First-principles data

According to LAK on r2SCAN geometries, an O atom (bonded to 2 Ga and 1 Zn; to 1 In, 1 Ga and 1 Zn without the defect; 2.31 Å from the defect) at interstitial H (charge -1; as H on metal; nearest metals In at 1.7 Å, Zn at 1.9 Å, Ga at 2.3 Å, Ga at 2.9 Å and In at 3.3 Å) in a-InGaZnO (In:Ga:Zn = 1:3:2) (remark: such values missed their lab check; a learned potential made the glass; usually not the lowest form at this charge) has a C_Q(¹⁷O) of 3.24 MHz.
At the RPBE on r2SCAN+rVV10 geometries level, one Ru atom on free-standing pristine monolayer 1T-PtSe2 (remark: the same calculation in r2SCAN+rVV10 missed its lab check; may not be converged) shows an Eb at the lowest-energy site, relative to the free atom (positive = bound) of 3.57 eV and an ETS (through-sheet penetration, free atom = 0) of -2.17 eV.
At the r2SCAN ΔSCF level, hafnium-site tin (Sn(Hf)) in m-hafnium(IV) oxide (charge 0, atom: O with 3 Hf at 2.11 to 2.20 Å and 1 Sn at 2.39 Å, 2.4 Å from the defect) (remark: such values missed their lab check) shows an oxygen 1s core-electron binding energy minus its value at the same site in the defect-free lattice of -0.29 eV, an O 1s core-level shift with respect to the site-averaged pristine bulk value of -0.04 eV, an initial-state contribution to the O 1s core-level shift relative to the same site in the perfect crystal of -0.22 eV and a final-state term of the O 1s CLS (referenced to the equivalent site in the defect-free bulk) of -0.07 eV.
At the r2SCAN+rVV10 level, S_Zr in free-standing monolayer 1T-ZrS₂ shows a stable defect charge q (EF = midgap) of 0.00 e.
At the RPBE-D3//r2SCAN+rVV10 level, ZrCl4 adsorbed on a free monolayer of MoS2, with one top S in 16 missing (coverage 0.72 per nm², intact) (remark: not checked against measurements) shows an adsorption energy E_ads (negative = exothermic) of -0.57 eV.
According to scalar-relativistic Hartree-Fock, a pair of neutral Rh and La atoms in vacuum (lowest-lying state found, central collision (b = 0), energy in the centre-of-mass frame) (remark: not checked against measurements) has a r_min at 1000 eV of 0.721 Å and a r_min at 3000 eV of 0.523 Å.
According to DFT-PBEsol, the (112̄3) symmetric tilt boundary about the [11̄00] axis in hexagonal close-packed Ti (remark: not checked against measurements; the work of separation may be too high; may not be converged; may depend on the cell's size; the boundary is a wide layer) has an interfacial work of separation of 4.00 J/m2.
At the rev-vdW-DF2 level, NH₂(a) → NH(a) + H(a) on the Si-terminated (111) face of NiSi₂ (remark: this method missed its lab check) shows a transition-state energy relative to the adsorbed reactant of 1.62 eV.
At the RPBE//rev-vdW-DF2 level, Si-terminated C49-TiSi₂(021) (unit cell with a < c < b) with an adsorbed layer of CH₃CH(CH₃)O (1.36 nm² of surface per periodic cell) (remark: not checked against measurements; a forced packing, past saturation; may be far too high, as forms that rebuild the surface were set aside) shows an adsorbate formation energy, averaged over all adsorbates at 7.4/nm², with respect to CH₄(g), H₂O(g) and H₂(g) of 3.83 eV.
At the DFT-r2SCAN level, Al substitution for Si at the (114)[11̄0] symmetric tilt GB in C11b-type WSi₂ (Si-site substitution, d = 1.7 Å from the GB plane, GB area per solute 0.82 nm²) (remark: not checked against measurements) shows a segregation energy from substitutional solution in the WSi₂ bulk (negative when the solute is bound) of 0.09 eV.
According to transition-state theory on rev-vdW-DF2//r2SCAN+rVV10, the reaction SiH2(NEt2)2 → SiH(NEt2)2* + H* (SiH2(NEt2)2 = bis(diethylamino)silane) at a full inhibitor layer of butanethiol (bound by BuSH → C4H9* + S* + ½ H2; 2.7 per nm²) on bare W(110) (1.48 nm² cell, gas at 10 Pa) (remark: not checked against measurements; from a constrained structure, not a true saddle; the inhibitors move aside, over an unknown barrier; the top may be a constrained point on the way into the layer; with estimated vibrations) has an Arrhenius activation energy for reaction from the adsorbed state (250 °C) of 1.28 eV, a log10(k/s⁻¹) from the adsorbed state at 250 °C of -0.3, a lg(k_rev/s⁻¹), T = 250 °C of 1.3 and a log10 of the reactive sticking coefficient at 250 °C of -12.2.
At the transition-state theory on r2SCAN+rVV10 level, the reaction Si-N + NH3 → Si-NH2 + H-N of one molecule with one Si-N bond in a-Hf₂Si₂O₅N₂ (at one Si–N bond (1.78 Å) chosen for its low-lying transition state, where the attacked Si has 2 O and 2 N neighbors and the leaving N has 1 Si and 3 Hf, at 98°, 112° and 136° to the bond) (remark: not checked against measurements; a learned potential made the glass; other bonds change too; the highest of 2 saddles; includes the molecule's move from another atom, where it may react more easily; rough, as the saddle's unstable mode wasn't resolved; a higher saddle may lie on the way; no tunnelling or back reaction) shows a base-10 logarithm of the ZPE-inclusive rate prefactor in s⁻¹ at 25 °C of 13.1, a base-10 logarithm of the ZPE-inclusive rate prefactor in s⁻¹ at 400 °C of 12.9 and a base-10 logarithm of the ZPE-inclusive rate prefactor in s⁻¹ at 900 °C of 12.9.
According to ωB97M-V//ωB97X-D3(BJ), the reactant complex of the gas-phase insertion TaI5 + SiF2 → Ta(SiF2I)I4 (singlet) (remark: not checked against measurements) has a ΔH(298 K) relative to separated reactants of -36.7 kJ/mol.
According to ωB97X-D3(BJ), gaseous Al(nPr)Cl2⁺ (doublet, cation of: dichloro(propyl)aluminium) has a center-to-ligand Al-C separation of 2.178 Å, a center-to-ligand Al-Cl separation of 2.038 Å, a smallest ∠(C–Al–Cl) of 107 degrees, a max. bond angle C-Al-Cl of 111 degrees and a ∠Cl–Al–Cl of 137 degrees.
According to r2SCAN+rVV10, the reaction LaCl* + F* + HCl(g) → LaCl2* + HF(g) at a top La atom (originally bonded to 9 F) on LaF3(0001) (1.33 nm² cell) (remark: not checked against measurements) has a reaction energy of the ligand uptake step of -0.13 eV.
According to ωB97M-V//ωB97X-D3(BJ), the gas-phase dissociation GeMe2(CF3)⁻ → GeMe(CF3) + CH3⁻ (remark: not checked against measurements) has a reaction energy for dissociation at 0 K of 4.03 eV.